crystal & symmetry & case & functional & remark & result \\
\hline
bare Cu(111) & - & reaction Hf(NMe2)4 → C8H23HfN4* + H* (by C-H scission; Hf(NMe2)4 = tetrakis(dimethylamido)hafnium) at a full inhibitor layer of pyrrole (bound by pyrrole → C4H4N* + ½ H2; 4.0 per nm²), 1.48 nm² cell & r2SCAN+rVV10 & not checked against measurements; the inhibitors move aside, over an unknown barrier & ETS relative to the separated reactants 0.10 eV; activation barrier from the adsorbed state 0.93 eV; reaction energy to the adsorbed products, relative to the separated reactants -0.36 eV \\
wurtzite-type GaN with lanthanum substituted on 8.33% of the cation sites & - & (0001) film, +2% biaxial strain, one Ga44La4N48 SQS & DFT-LDA & not checked against measurements & a-axis lattice parameter 3.287 Å; unit-cell parameter c 5.143 Å \\
bare GaN(11-20) & - & reaction SiH4(g) → SiH3* + H* (dissociative adsorption; SiH3 goes to the N atom and H to the Ga atom) at two bonded surface atoms (bare Ga and bare N), cell cross-section 1.14 nm² parallel to the surface & r2SCAN+rVV10 & - & Bader charge on the reacting N atom in the transition state -1.79 e; Bader charge on the reacting Ga atom in the transition state 1.57 e; Bader charge on the reacting Si atom in the transition state 2.84 e; Bader charge on the reacting H atom in the transition state -0.68 e \\
methylated a-SiO2 slab modeling SiOCH, bearing 2.8 Si-CH3 groups and 1.4 OH groups per nm² & - & reaction [C8H17O3P]H* + RuO4 → [C8H17O3P]ORuO2(OH)* at a full inhibitor layer of octylphosphonic acid (bound by OctPO3H2 + OH* → PC8H18O3* + H2O; 0.7 per nm²), 1.45 nm² slab cell, gas phase at 10 Pa & transition-state theory on HSE06-D3(BJ)//r2SCAN+rVV10 & not checked against measurements; its electronic state is in doubt; one patch of a glass that a learned potential made; the slab may have a lower form; with estimated vibrations & Arrhenius activation energy of the surface reaction starting from the adsorbed state at 250 °C 0.88 eV; lg(k/s⁻¹) for the reaction starting from the adsorbed state, 250 °C 3.8; log10(k_−1/s⁻¹) for the reverse step at 250 °C -11.7; log10 of the fraction of impinging molecules that react at 250 °C -7.9 \\
single gas-phase pair of neutral P and W atoms & - & μ < 0 if W is δ−, lowest-energy electronic solution found & scalar-relativistic r2SCAN & - & electric dipole moment μ(r = 0.6 Å) 0.63 D; electric dipole moment μ(r = 0.7 Å) 0.21 D; electric dipole moment μ(r = 0.8 Å) 0.22 D; electric dipole moment μ(r = 0.9 Å) 0.74 D; electric dipole moment μ(r = 1 Å) 1.21 D; electric dipole moment μ(r = 1.1 Å) 1.29 D \\
orthorhombic Hf0.5Zr0.5O2 between TiN(111) electrodes with 5.6 more O per nm² & - & model's 35 Hf atoms bonded to seven O in the orthorhombic Hf0.5Zr0.5O2 in a stack & PBEsol on r2SCAN geometries & atoms' shifts narrowly missed their lab check; one small model of the interface; the oxide has a head-to-head domain wall; the shift's zero is unsure by a few tenths of an eV; the frozen core made Hf's shifts 21% too large in test molecules & mean initial-state Hf 4f binding-energy shift (relative to the mean line 3 to 5.5 Å from the metal in the orthorhombic Hf0.5Zr0.5O2) 0.11 eV; lowest initial-state Hf 4f binding-energy shift (relative to the mean line 3 to 5.5 Å from the metal in the orthorhombic Hf0.5Zr0.5O2) -0.21 eV; highest initial-state Hf 4f binding-energy shift (relative to the mean line 3 to 5.5 Å from the metal in the orthorhombic Hf0.5Zr0.5O2) 0.45 eV \\
gas-phase reaction Pt(dmae)2 → Pt(dmae) + dmae & - & dmae: 2-dimethylaminoethoxo & PBE0-D3(BJ) & not checked against measurements & bond strength as the dissociation enthalpy at T = 298 K 490.5 kJ/mol; entropy of reaction, ΔS_rxn (T = 298 K, P = 1 bar) 255 J/(mol K) \\
amorphous Si3N4 with 4.3 NH2 and 4.3 NH per nm² & - & Hf(NO3)4 adsorbed on a full inhibitor layer of acetylacetone (enol) (bound by Hacac + NH2* → C5H7O2* + NH3; 3.4 per nm²), 1.16 nm² cell & r2SCAN+rVV10 & not checked against measurements; one patch of a glass that a learned potential made; the slab has a lower form & molecular adsorption energy (negative if bound) -1.66 eV \\
titanium trialuminide (Al3Ti) & I4/mmm & substrate-free layer, 0.44 nm thick, parallel to the (101) plane, D022 structure, 5 atomic layers, both faces Al-terminated and cut 0.87 Å above the next Al layer & r2SCAN meta-GGA & this method missed its lab check on elements' work functions; magnetic here, unlike the bulk, perhaps spuriously & Φ 4.02 eV \\
wurtzite ZnO & P63mc & Li on Zn's site, charge -1, atom: O with 3 Zn at 1.92 to 1.93 Å and 1 Li at 1.98 Å, 2.0 Å from the defect & r2SCAN ΔSCF & such values missed their lab check & O 1s core-level shift relative to the perfect crystal -0.97 eV; O 1s BE shift due to initial-state effects, relative to the perfect lattice -1.08 eV; final-state relaxation contribution to the O 1s BE shift from the perfect-lattice value 0.11 eV \\
wurtzite AlN with Zr on 6.25% of the cation sites and compensating vacancies on 2.08% of the cation sites & - & (0001) film at +1% biaxial strain, one quasi-random Al44Zr3N48 cell & GGA-PBEsol & not checked against measurements & vL along c at constant D 9.62 km/s \\
Si(100)(2×1) with two H atoms per dimer (one on each Si) & - & etch step (*Si)2(*SiH)SiCl + H2O(g) → (*Si)2SiCl(OH) + *SiH2 (H2O breaking the Si-Si dimer bond), computational cell spanning 1.18 nm² in the surface plane & transition-state theory on HSE06-D3(BJ)//r2SCAN+rVV10 with a ωB97M-V cluster correction & r2SCAN+rVV10 missed its lab check on barriers & log10 of the rate of passage through the TS in s⁻¹ per free site from the gas-phase reactant at 1 Torr and 25 °C -17.0; log10 of the rate of passage through the TS in s⁻¹ per free site from the gas-phase reactant at 1 Torr and 250 °C -8.7; log10 of the rate of passage through the TS in s⁻¹ per free site from the gas-phase reactant at 1 Torr and 600 °C -4.2; log10 of the rate constant in s⁻¹ for reaction from the adsorbed state at 25 °C -10.5; log10 of the rate constant in s⁻¹ for reaction from the adsorbed state at 250 °C -1.2 \\
gaseous Fe(iPr-fmd)2 & - & iPr-fmd: N,N'-diisopropylformamidinato & PBE0-D3(BJ) & - & magnitude of the dipole moment 0.01 D; HOMO energy, E_HOMO -5.30 eV; calculated HOMO–LUMO gap 4.81 eV; zero-point vibrational energy 1132.6 kJ/mol; S⦵(298 K) 714 J/(mol K); harmonic wavenumber of the strongest infrared band 1623 cm^-1 \\
the reaction CH2C(O)CHCO* → CH2C(CH)O* + CO* on Ru(0001) & - & - & RPBE//rev-vdW-DF2 & - & intrinsic activation energy of the surface step, from the adsorbed reactant 0.76 eV \\
third intermediate in the aqueous cleavage of the Ti-N bond of Ti(OH)3-NHTi(OH)3 (a cluster model of the oxidised surface of a nitride of Ti) by H2O2 (keeping its O-O bond) & - & 3 further explicit waters, etchant at 1 mol/L, a path on which the metal first binds the new group; at this point: with the bond whole and a new group other than water on the metal & ωB97M-V/SMD//B3LYP-D4 & - & Wiberg bond order (WBO) of the titanium–nitrogen bond to the leaving group 0.45; central Ti atomic charge (IAO) 1.42 e; IAO-derived partial atomic charge on the N being displaced -0.92 e \\
disilicon dinitride oxide (Si2N2O) & Cmc21 & C-on-N substitution (C_N), ground-state configuration in each charge state & HSEsol & the supercell may bias an open shell's anisotropy; not checked against measurements & rate of change of formation energy with (001) in-plane biaxial tensile strain at charge 0 -47 meV/%; slope of defect formation energy vs. axial tensile strain, uniaxial stress in the [100] direction, q = 0 -6 meV/% \\
Mg interstitial in a-MgSiO3 & - & total cell charge 0, mean over cells of the lowest-energy site & r2SCAN meta-GGA & a learned potential made the glass & net atomic charge of Mg from Bader analysis 1.75 e; total magnetic moment 0 Bohr magnetons \\
SrPd2As2 & I4/mmm & relaxed using the r2SCAN functional & LAK + Boltzmann transport with a constant mean free path & not checked against measurements & orbital magnetoresistance with the field perpendicular to the current (three-axis average, field × mean free path = 100 T nm) 0.53 %; orbital magnetoresistance with the field perpendicular to the current (three-axis average, field × mean free path = 1000 T nm) 20 %; orbital magnetoresistance with field parallel to current (average of three axes, B times mean free path = 100 T nm) 0.19 %; orbital magnetoresistance with field parallel to current (average of three axes, B times mean free path = 1000 T nm) 8.8 % \\
amorphous In2O3 & - & In atom (with a share of the trapped electrons; neighbours O at 2.05, 2.20, 2.30 and 2.50 Å; nearest metal In at 2.90 Å; 3.86 Å from the defect) at interstitial H (charge -1; as a hydroxyl; nearest metals In at 2.7 Å, In at 2.9 Å, In at 2.9 Å, In at 3.0 Å and In at 3.2 Å) & r2SCAN meta-GGA & not checked against measurements; a learned potential made the glass; the structure isn't a minimum in HSE06; it may ionize in a larger cell; metals trap two of the electrons, and in HSE06 such forms are almost never as stable as charge +1; includes a lasting rearrangement of the glass; without the cell's charged background, about 0.2 eV higher per unit of positive charge; with the core hole its sign may differ & initial-state ΔBE(In 1s) vs. the In mean in the defect-free film 0.29 eV; initial-state contribution to the In 1s binding energy shift, referenced to the same atom with no defect present 0.08 eV \\
reduced-density amorphous InGaZnO4 (ρ = 4.75 g cm⁻³) & - & O atom (bonded to 2 In and 1 Ga; 3.46 Å from the defect) at interstitial H (charge +1; as a hydroxyl; nearest metals In at 2.6 Å, In at 2.6 Å, In at 3.0 Å, Ga at 3.0 Å and Zn at 3.3 Å) & r2SCAN meta-GGA & not checked against measurements; a learned potential made the glass; without the cell's charged background, about 0.2 eV higher per unit of positive charge; with the core hole its sign may differ & initial-state ΔBE(O 1s) vs. the O mean in the defect-free film -0.03 eV; initial-state contribution to the O 1s binding energy shift, referenced to the same atom with no defect present 0.23 eV \\
SiH2I2 adsorbed on hydroxylated monoclinic ZrO2(-111), with 4.5 bridging OH per nm² & - & coverage 0.75 per nm², intact & r2SCAN+rVV10 & at best metastable, as a reacted form is lower in r2SCAN+rVV10; a bond of the surface opens & E_def(surface) 1.44 eV; adsorbate strain energy (distortion/interaction analysis) 2.50 eV; ΔE_int of the deformed adsorbate and slab -5.96 eV; change in nonlocal dispersion energy on adsorption -0.47 eV; adsorption ΔZPE 0.06 eV; highest harmonic wavenumber of the adsorbate 2015 cm^-1 \\
zinc-blende GeSi & - & Zn in an interstitial position (Zn_i), ordered structure, neutral charge state, defect concentration 1×10²⁰ cm⁻³ & PBEsol (partly with r2SCAN force constants) + T-matrix and Boltzmann transport & the same calculation in r2SCAN missed its lab check; from a small supercell, whose images affect the defect strongly; the real, disordered material conducts heat much less well & average defect scattering rate of 0.5 THz phonons from the force-constant difference alone 0.014 ns⁻¹; average defect scattering rate of 1 THz phonons from the force-constant difference alone 0.22 ns⁻¹; average defect scattering rate of 1.5 THz phonons from the force-constant difference alone 1.4 ns⁻¹; average defect scattering rate of 2 THz phonons from the force-constant difference alone 17 ns⁻¹; average defect scattering rate of 3 THz phonons from the force-constant difference alone 41 ns⁻¹; average defect scattering rate of 4 THz phonons from the force-constant difference alone 28 ns⁻¹ \\
bare RuAl(110) & - & surface Al atom (bonded to 6 Ru and 2 Al, and to O of the adsorbate; 0.1 Å above the adsorbate-free surface's top heavy atom) beside intact adsorbed acetic acid, coverage 1.00 per nm² & r2SCAN ΔSCF on r2SCAN+rVV10 geometries & its lab check passed, but had no case like this; its calibration, in a metal, may not carry over & Fermi-referenced Al 2p3/2 XPS binding energy calibrated to a single measured peak 72.30 eV \\
vanadium aluminium carbide (V2AlC) & P63/mmc & Cu in an interstitial position (Cu_i) & RPBE on r2SCAN geometries & not checked against measurements & impurity formation energy of Cu with μ_Cu = E_bulk(Cu) 2.06 eV \\
Ca2In & Pnma & r²SCAN geometry, b < a < c setting & r2SCAN meta-GGA & - & Fermi velocity averaged over the Fermi surface 3.06 ×10⁵ m/s \\
indium zinc oxide (amorphous, 5 In per 1 Zn) & - & In atom (with a share of the trapped electrons; neighbours O at 2.12, 2.15, 2.22 and 2.23 Å; nearest metal In at 3.11 Å; 2.85 Å from the defect) at interstitial H (charge -1; as a hydroxyl; nearest metals In at 2.6 Å, In at 2.7 Å, In at 2.8 Å, In at 2.9 Å and In at 2.9 Å) & r2SCAN meta-GGA & not checked against measurements; a learned potential made the glass; it may ionize in a larger cell; metals trap two of the electrons, and in HSE06 such forms are almost never as stable as charge +1; includes a lasting rearrangement of the glass; without the cell's charged background, about 0.2 eV higher per unit of positive charge; with the core hole its sign may differ & initial-state ΔBE(In 1s) vs. the In mean in the defect-free film 0.21 eV; initial-state contribution to the In 1s binding energy shift, referenced to the same atom with no defect present 0.06 eV \\
reaction ScBr(a) → Sc(a) + Br(a) on Al3Sc(111) with a mixed Al/Sc termination & - & - & rev-vdW-DF2 & - & Sc-Br bond length in the transition state (breaking bond) 4.33 Å; rigid-slab imaginary frequency at the first-order saddle point, given as a positive number 35 cm^-1; net QTAIM charge on the adsorbate in the transition state 0.28 e; ZPE correction to the forward barrier -0.01 eV \\
amorphous indium gallium zinc oxide with an atomic ratio of In:Ga:Zn = 1:1:2 & - & In atom (bonded to 6 O at 2.05 to 2.48 Å), quenched sample no. 5, free of defects & LAK on r2SCAN geometries & such values missed their lab check, which had only other elements; a learned potential made the glass & C_Q(¹¹⁵In) 82 MHz \\
the transition state of the gas-phase protolysis SiH2Cl2 + H2O2 → SiH2ClOOH + HCl & - & singlet path & ωB97X-D3(BJ) & - & imaginary frequency magnitude 414 cm^-1; net Hirshfeld charge on the first reactant moiety -0.15 e \\
iridium (Ir) & Fm-3m & substrate-free layer, 0.27 nm thick, parallel to the (110) plane, at 300 K, for charge transport in the [001] direction in a slab of 2 atomic planes & r2SCAN meta-GGA & not checked against measurements & ballistic conductance normalised to width 4.65 G₀/nm; conductance per unit cross-section in the ballistic limit 1.32 ×10¹⁵ S/m²; ballistic conductance per area normalized to the bulk value 0.654; conductivity relative to bulk at the same constant relaxation time 0.340 \\
substitutional F at the Zr site 4.6 Å below the Si-terminated ZrSi2(021) surface & - & axes c < a < b, F relaxes off the site & r2SCAN+rVV10 on rescaled rev-vdW-DF2 geometries & the same calculation in rev-vdW-DF2 missed its lab check on pure metals & substitution energy ΔE_sub (F source: HF gas minus 0.5 H2, Zr sink: solid Zr) 4.82 eV \\
Si-N bond-breaking reaction in wet etching of silicon nitride (modeled as a Si(NH2)2(OH)-NHSiH3 cluster) by aqueous OH⁻ with N(CH3)4⁺ & - & 3 additional explicit water molecules, 1 M preassociated etchant, associative pathway & LC-ωPBE-D3(BJ)/SMD//B3LYP-D4 & this method missed its lab check & Gibbs free energy of the reactant complex relative to the separated reactants at 25 °C -5.4 kJ/mol; Gibbs free energy of the first transition state (Si-O bond formation) relative to the separated reactants at 25 °C 57.5 kJ/mol; ΔG for forming the first intermediate, an adduct, from the separate reactants at 25 °C 26.4 kJ/mol; Gibbs energy ΔG of transition state 2 (transfer of hydrogen) relative to the infinitely separated reactants at 25 °C 53.7 kJ/mol; free energy of intermediate 2 (an adduct) with respect to the isolated reactants at 25 °C 45.6 kJ/mol; Gibbs free energy of TS3 (Si-N bond cleavage) relative to the separated reactants at 25 °C 51.4 kJ/mol \\